Calculated properties

Task: estimate the dielectric-dependent r2SCAN hybrid on r2SCAN geometries result for Ge on Si's site at the Si core of the 90° Shockley partial in SiC [F-43m] (Burgers vector 1/6⟨112⟩, line along ⟨110⟩, glide plane (111), core structure: glide set, with the double-period reconstruction, one defect per 12.3 Å of line) (remark: the same calculation in r2SCAN missed its lab check in Si).
Answer: binding energy to the dislocation (positive if they attract, charge 0) 0.29 eV

Q: What does DFT-r2SCAN give for Si on Ga's site at the Ga core of the perfect 60° dislocation in GaAs [F-43m] (Burgers vector 1/2⟨110⟩, line along ⟨110⟩, glide plane (111), core structure: glide set, with a 5/7 ring and a single period, one defect per 16.0 Å of line) (remark: this method missed its lab check in Si; includes the potential of a charged line, which depends on the cell)?
A: The binding energy to the dislocation (positive if they attract, Fermi level at mid-gap, charge -1 at the core and +1 in the bulk) is 0.48 eV and the binding energy to the dislocation (positive if they attract, charge +1) is 0.40 eV.

Q: What does HSE06 on r2SCAN geometries give for Ag_i at the core of the undissociated screw dislocation in Si [Fd-3m] (Burgers vector 1/2⟨110⟩, line along ⟨110⟩, core structure: glide set, reconstructed with a double period, one defect per 15.4 Å of line) (remark: the same calculation in r2SCAN missed its lab check; the clean core has a lower form, which was corrected for)?
A: The binding energy to the dislocation (positive if they attract, Fermi level 0.22 eV above the valence band) is 1.44 eV and the binding energy to the dislocation (positive if they attract, Fermi level 0.95 eV above the valence band) is 1.45 eV.

Q: What does HSE06 on r2SCAN geometries give for cobalt interstitial at the 30° Shockley partial in Ge [Fd-3m] (Burgers vector 1/6⟨112⟩, line along ⟨110⟩, glide plane (111), core structure: glide set, with its core atoms paired along the line, one defect per 16.1 Å of line) (remark: the same calculation in r2SCAN missed its lab check in Si; an electronic state is unsure)?
A: The binding energy to the dislocation (positive if they attract, Fermi level 0.11 eV above the valence band) is 0.23 eV and the binding energy to the dislocation (positive if they attract, Fermi level 0.61 eV above the valence band) is 0.26 eV.